Simulation summary

* dried amorphous SiO2, with strained, exposed Si and 1.4 free OH per nm², surface Si atom (bonded to 5 O; 2.0 Å below the adsorbate-free surface's top heavy atom) beside reacted SiPh(OMe)3 (split into C8H11O2Si (on O) and CH3O (on Si)), coverage 0.69 per nm²: r²SCAN+rVV10 (remark: one small patch, and a learned potential made the glass; the surface is metastable, as it has a lower form; other products may be lower) minimum Si–O bond length 1.68 Å, largest bond length d(Si–O) 2.01 Å